crystal	space group	theory	remark	E_f [eV atom⁻¹]
monoclinic SrGa4Se7	C2/c	HSE06 hybrid DFT	doubtful: it includes the strain energy of another functional's geometry	-0.94
rhombohedral ordered In0.5Ga0.5Sb0.25As0.75	R3m	HSE06 hybrid DFT	doubtful: it includes the strain energy of another functional's geometry	-0.34
orthorhombic Mg2PtO4	Pbam	DFT (PBEsol)	-	-1.83
trigonal Hf2SnO6	P-31m	SevenNet-l3i5 (machine-learned potential)	-	-2.78
rhombohedral BeCd2ZnS4	R3m	r2SCAN meta-GGA	-	-0.87
orthorhombic Nb2VRh	Ama2	SevenNet-0 (machine-learned potential)	-	-0.22
trigonal SrLaPt2Ga2	P-3m1	r2SCAN meta-GGA	-	-1.00
cubic TiRu2Ge	Fm-3m	HSE06 hybrid DFT	-	-0.99
orthorhombic Ag2In	Pmmn	mBEEF	-	-0.05
tetragonal CrRh4	I4/m	WC	doubtful: it includes the strain energy of another functional's geometry	-0.06
tetragonal ordered MgSe0.25Te0.75	I-42m	PET-OMAD-S (machine-learned potential)	-	-0.92
rhombohedral Hf2GaC	R-3m	DFT (PBEsol)	-	-0.80
Sc2ZrTiAg8	I4/mmm	AM05	doubtful: it includes the strain energy of another functional's geometry	-0.17
In3AlN3Sb	Cm	HSE06 hybrid DFT	-	0.02
tetragonal Cs4Sr4P2BiAs	I4mm	DFT (PBEsol)	-	-0.75
orthorhombic ordered ZrMo0.5W0.5Ge2Si2	C222	vdW-DF	doubtful: it includes the strain energy of another functional's geometry	-0.06
orthorhombic Hg2Be3S2Te3	Imm2	r2SCAN meta-GGA	-	-0.42
monoclinic PtSeBr2	P21/m	TPSS	doubtful: it includes the strain energy of another functional's geometry	-0.25
hexagonal CsZnP	P63/mmc	MACE-MPA-0 (machine-learned potential)	-	-0.42
orthorhombic Sc2Ni2Sn	Cmmm	PET-OMat-S (machine-learned potential)	-	-0.61
orthorhombic ordered Hf0.5Ti0.5C	Pmmn	r2SCAN meta-GGA	-	-1.04
BaGa2H2	P-3m1	PET-OMAD-S (machine-learned potential)	-	-0.49
tetragonal InSb2O4Br	P4/mmm	DFT (PBEsol)	-	-1.38
NaInGeO4	I-4	MS-PBEl	doubtful: it includes the strain energy of another functional's geometry	-1.63
tetragonal Ti2NiPt	P4mm	SCAN	doubtful: it includes the strain energy of another functional's geometry	-0.66
trigonal W3VN4	P3m1	HSE06 hybrid DFT	doubtful: it includes the strain energy of another functional's geometry	-0.21
rhombohedral ZrTi2B6	R-3m	DFT (PBEsol)	-	-1.07
trigonal Ti2C	P-3m1	r2SCAN meta-GGA	-	-0.75
trigonal MgRh2O6	P-31m	MS1	-	-1.10
Au5In	R32	r²SCAN+SOC	-	-0.09
monoclinic ordered Hf0.5Ti0.5S2	C2/c	SevenNet-l3i5 (machine-learned potential)	doubtful: it includes the strain energy of another functional's geometry	-1.42
orthorhombic ordered Sc0.6In0.2Ga0.2N	Imm2	DFT-LDA	doubtful: it includes the strain energy of another functional's geometry	-1.41